U₄Al₇Si₅ (I4/mmm) by r2SCAN meta-GGA (remark: metallic, and in good metals electrons carry most of the heat) -> ratio of bulk modulus to shear modulus 1.09, longitudinal acoustic velocity 5.01 km s⁻¹, speed of sound (transverse waves) 3.22 km s⁻¹, average sound velocity 3.53 km s⁻¹, Debye characteristic temperature 399 K, minimum lattice thermal conductivity κ_min 0.92 W/m·K
Dy₂O₃ (dysprosium(III) oxide) (R3̄c) by r2SCAN meta-GGA -> ratio of bulk modulus to shear modulus 2.28, longitudinal acoustic velocity 5.34 km s⁻¹, speed of sound (transverse waves) 2.81 km s⁻¹, average sound velocity 3.14 km s⁻¹, Debye characteristic temperature 384 K, minimum lattice thermal conductivity κ_min 1.0 W/m·K; vs experimental value: Dy2O3 (Mn2O3 type, Ia-3): longitudinal speed of sound 5.382 km/s (polycrystal, 298 K, resonance), transverse speed of sound 2.809 km/s (polycrystal, 298 K, resonance), Debye temperature 377.9 K (polycrystal, 298 K, from elastic constants)
C12H10Cl3N2Sb (P-1) by r2SCAN+rVV10 -> ratio of bulk modulus to shear modulus 2.52, longitudinal acoustic velocity 3.68 km s⁻¹, speed of sound (transverse waves) 1.87 km s⁻¹, average sound velocity 2.10 km s⁻¹, Debye characteristic temperature 274 K, minimum lattice thermal conductivity κ_min 0.79 W/m·K
Ca3PI3 (I4132) by r2SCAN+rVV10 -> ratio of bulk modulus to shear modulus 1.42, longitudinal acoustic velocity 3.73 km s⁻¹, speed of sound (transverse waves) 2.25 km s⁻¹, average sound velocity 2.49 km s⁻¹, Debye characteristic temperature 231 K, minimum lattice thermal conductivity κ_min 0.45 W/m·K
Pd₂PtAl (Fmmm) by r2SCAN meta-GGA (remark: metallic, and in good metals electrons carry most of the heat) -> ratio of bulk modulus to shear modulus 3.94, longitudinal acoustic velocity 4.56 km s⁻¹, speed of sound (transverse waves) 1.99 km s⁻¹, average sound velocity 2.24 km s⁻¹, Debye characteristic temperature 273 K, minimum lattice thermal conductivity κ_min 0.79 W/m·K
Lu₂Co₃Si₅ (C2/c) by r2SCAN meta-GGA (remark: metallic, and in good metals electrons carry most of the heat) -> ratio of bulk modulus to shear modulus 1.65, longitudinal acoustic velocity 5.98 km s⁻¹, speed of sound (transverse waves) 3.46 km s⁻¹, average sound velocity 3.84 km s⁻¹, Debye characteristic temperature 474 K, minimum lattice thermal conductivity κ_min 1.2 W/m·K
Zr₃Rh₂Pd (P4/mmm) by r2SCAN meta-GGA (remark: metallic, and in good metals electrons carry most of the heat) -> ratio of bulk modulus to shear modulus 7.24, longitudinal acoustic velocity 4.65 km s⁻¹, speed of sound (transverse waves) 1.59 km s⁻¹, average sound velocity 1.80 km s⁻¹, Debye characteristic temperature 205 K, minimum lattice thermal conductivity κ_min 0.63 W/m·K
ScZn4Al (C2/m) by r2SCAN meta-GGA (remark: metallic, and in good metals electrons carry most of the heat) -> ratio of bulk modulus to shear modulus 2.65, longitudinal acoustic velocity 4.78 km s⁻¹, speed of sound (transverse waves) 2.39 km s⁻¹, average sound velocity 2.68 km s⁻¹, Debye characteristic temperature 318 K, minimum lattice thermal conductivity κ_min 0.84 W/m·K
Gd3CoAl3Ge2 (P-62m) by r2SCAN meta-GGA (remark: metallic, and in good metals electrons carry most of the heat) -> ratio of bulk modulus to shear modulus 1.30, longitudinal acoustic velocity 5.08 km s⁻¹, speed of sound (transverse waves) 3.13 km s⁻¹, average sound velocity 3.45 km s⁻¹, Debye characteristic temperature 381 K, minimum lattice thermal conductivity κ_min 0.87 W/m·K
Sn₂P (Cmcm) by r2SCAN meta-GGA (remark: metallic, and in good metals electrons carry most of the heat) -> ratio of bulk modulus to shear modulus 1.76, longitudinal acoustic velocity 4.05 km s⁻¹, speed of sound (transverse waves) 2.30 km s⁻¹, average sound velocity 2.56 km s⁻¹, Debye characteristic temperature 263 K, minimum lattice thermal conductivity κ_min 0.58 W/m·K
HfV₂Mn₃ (P4/mmm) by r2SCAN meta-GGA (remark: metallic, and in good metals electrons carry most of the heat) -> ratio of bulk modulus to shear modulus 1.28, longitudinal acoustic velocity 4.66 km s⁻¹, speed of sound (transverse waves) 2.88 km s⁻¹, average sound velocity 3.18 km s⁻¹, Debye characteristic temperature 383 K, minimum lattice thermal conductivity κ_min 0.95 W/m·K
CuNiMn₄Se₈ (F4̄3m) by r2SCAN meta-GGA (remark: metallic, and in good metals electrons carry most of the heat) -> ratio of bulk modulus to shear modulus 2.85, longitudinal acoustic velocity 4.22 km s⁻¹, speed of sound (transverse waves) 2.06 km s⁻¹, average sound velocity 2.32 km s⁻¹, Debye characteristic temperature 253 K, minimum lattice thermal conductivity κ_min 0.63 W/m·K
MnCO3 (Pnma) by r2SCAN+U -> ratio of bulk modulus to shear modulus 2.55, longitudinal acoustic velocity 6.65 km s⁻¹, speed of sound (transverse waves) 3.37 km s⁻¹, average sound velocity 3.78 km s⁻¹, Debye characteristic temperature 512 K, minimum lattice thermal conductivity κ_min 1.5 W/m·K
Hf₂NiPd₃Al₂ (P3m1) by r2SCAN meta-GGA (remark: metallic, and in good metals electrons carry most of the heat) -> ratio of bulk modulus to shear modulus 2.76, longitudinal acoustic velocity 4.93 km s⁻¹, speed of sound (transverse waves) 2.44 km s⁻¹, average sound velocity 2.74 km s⁻¹, Debye characteristic temperature 322 K, minimum lattice thermal conductivity κ_min 0.85 W/m·K
La₄Ni₃C₅ (C2/m) by r2SCAN meta-GGA (remark: metallic, and in good metals electrons carry most of the heat) -> ratio of bulk modulus to shear modulus 2.59, longitudinal acoustic velocity 4.65 km s⁻¹, speed of sound (transverse waves) 2.35 km s⁻¹, average sound velocity 2.63 km s⁻¹, Debye characteristic temperature 306 K, minimum lattice thermal conductivity κ_min 0.79 W/m·K
CaPtAl₅ (P4/mmm) by r2SCAN meta-GGA (remark: metallic, and in good metals electrons carry most of the heat) -> ratio of bulk modulus to shear modulus 1.39, longitudinal acoustic velocity 6.04 km s⁻¹, speed of sound (transverse waves) 3.66 km s⁻¹, average sound velocity 4.04 km s⁻¹, Debye characteristic temperature 457 K, minimum lattice thermal conductivity κ_min 1.1 W/m·K